Calculated properties

We ran RPBE on the point defect Bi_Ge in α-cristobalite germanium dioxide (1 in 8) (remark: doubtful: it includes the strain energy of another functional's geometry) and found that its energy of substitution is 2.87 eV.
We ran SevenNet-0 (machine-learned potential) on the point defect Ta_Nb in Nb2CN (P-3m1, no. 164) (under +2% of biaxial strain in the (0001) plane, 1 in 18) and found that its energy of substitution is -0.24 eV.
When the point defect Nb_Ta in M-type lutetium tantalate (1 in 4) is calculated with GGA-PBEsol, the energy of substitution is 0.40 eV.
We ran r²SCAN on Zr substituting for Y in YSb (F-43m) (1 in 16) and found that its energy of substitution is 1.87 eV.
When the point defect Y_Pa in NaCl-type protactinium nitride (1 in 27) is calculated with PET-MAD-S 1.6 (machine-learned potential), the energy of substitution is 0.29 eV.
We ran DFT-LDA on the point defect Sn_In (12-fold site) in ordered In0.6Ga0.4 (I4/mmm, no. 139) (1 in 15) (remark: doubtful: it includes the strain energy of another functional's geometry) and found that its energy of substitution is 0.23 eV.
When the point defect In_Hf in HfSnO4 (Cmmm, no. 65) (under -0.8% of biaxial strain in the (010) plane ({110} on the underlying tetragonal axes), 1 in 4) is calculated with GGA-PBE (remark: doubtful: it includes the strain energy of another functional's geometry), the energy of substitution is 7.79 eV.
When Li substituting for Na in Na2Ti2Sb2O (I4/mmm) (1 in 10) is calculated with GGA-PBEsol, the energy of substitution is -0.21 eV.